Al2B3P4As (space group R3m, no. 160), -1% biaxial strain in the (0001) plane
functional: PBEsol
ΔE vs. the undeformed cell: 2.525 meV atom⁻¹
mean in-plane stress σ_∥ (positive = tensile): -2.604 GPa

Au2Co2TeO6 (space group C2/m), +4.5% biaxial strain in the (010) plane, other dimensions held
functional: CHGNet 0.3.0 (machine-learned potential)
ΔE vs. the undeformed cell: 26.05 meV atom⁻¹
mean in-plane stress σ_∥ (positive = tensile): 5.638 GPa

AuAgCl6 (space group P312), +2.25% biaxial strain in the (0001) plane, other dimensions held
functional: PBEsol
ΔE vs. the undeformed cell: 4.032 meV atom⁻¹
mean in-plane stress σ_∥ (positive = tensile): 1.374 GPa

PbTiAs2O8 (space group C2/m), +3% biaxial strain in the (010) plane
functional: PBEsol
ΔE vs. the undeformed cell: 6.381 meV atom⁻¹
mean in-plane stress σ_∥ (positive = tensile): 2.654 GPa

fcc Au, +1.2% uniaxial strain along [110]
functional: LDA
remark: doubtful: the k-mesh, or the interpolation on it, may be too coarse
ΔE vs. the undeformed cell: -0.213 meV atom⁻¹
uniaxial stress (+ tensile, − compressive): 0.142 GPa

beryllium zinc sulfide (Be2Zn3S5) (space group R3m, no. 160), +2.4% uniaxial strain along [0001]
functional: PET-OMAD-S+D3(BJ) (machine-learned potential)
ΔE vs. the undeformed cell: 4.457 meV atom⁻¹
uniaxial stress (+ tensile, − compressive): 3.604 GPa

Cu3Au-type Mn3Ge, +1.6% biaxial strain in the (111) plane, other dimensions held
functional: PET-OMat-S (machine-learned potential)
ΔE vs. the undeformed cell: 8.405 meV atom⁻¹
mean in-plane stress σ_∥ (positive = tensile): 6.853 GPa

cobalt carbide (Co2C) (space group Pnnm, no. 58), -1.5% uniaxial strain along [100]
functional: PBEsol
ΔE vs. the undeformed cell: 1.359 meV atom⁻¹
uniaxial stress (+ tensile, − compressive): -3.267 GPa

CaS2C2O6F6 (space group R-3), +2.4% biaxial strain in the (0001) plane
functional: r2SCAN+D3(BJ)
remark: doubtful: the pseudopotential, basis or grid may have caused an error
ΔE vs. the undeformed cell: -0.695 meV atom⁻¹
mean in-plane stress σ_∥ (positive = tensile): 0.201 GPa

ZrCrSi4C6 (space group Pmm2, no. 25), -3% uniaxial strain along [001], other dimensions held
functional: PET-OMat-S (machine-learned potential)
ΔE vs. the undeformed cell: 9.809 meV atom⁻¹
uniaxial stress (+ tensile, − compressive): -9.332 GPa

lanthanum gold silicide (LaAu6Si2) (space group P4/mmm, no. 123), +1.6% biaxial strain in the (001) plane, other dimensions held
functional: CHGNet 0.3.0 (machine-learned potential)
ΔE vs. the undeformed cell: 5.875 meV atom⁻¹
mean in-plane stress σ_∥ (positive = tensile): 2.875 GPa

rubidium silver hafnium telluride (Rb2Ag2HfTe4) (space group C2/m, no. 12), +2% biaxial strain in the (001) plane, other dimensions held
functional: SOGGA
ΔE vs. the undeformed cell: 5.540 meV atom⁻¹
mean in-plane stress σ_∥ (positive = tensile): 1.429 GPa

hexagonal InN, +3% shear strain between [11-20] and [1-100]
functional: r2SCAN+D3(BJ)
ΔE vs. the undeformed cell: 2.435 meV atom⁻¹
shear component of the stress tensor: 1.677 GPa

TlNO2 (space group P3_121, no. 152), +2.4% biaxial strain in the (0001) plane, other dimensions held
functional: MACE-MPA-0 (machine-learned potential)
ΔE vs. the undeformed cell: 2.472 meV atom⁻¹
mean in-plane stress σ_∥ (positive = tensile): 0.850 GPa

Lu2AlNbO7 (space group Cm), +1.6% biaxial strain in the (001) plane
functional: r2SCAN
ΔE vs. the undeformed cell: 4.198 meV atom⁻¹
mean in-plane stress σ_∥ (positive = tensile): 3.219 GPa

intermetallic Ag4Au5Zn (space group P2/m, no. 10), +0.5% uniaxial strain along [100]
functional: PET-MAD-S 1.6 (machine-learned potential)
ΔE vs. the undeformed cell: 0.073 meV atom⁻¹
uniaxial stress (+ tensile, − compressive): 0.266 GPa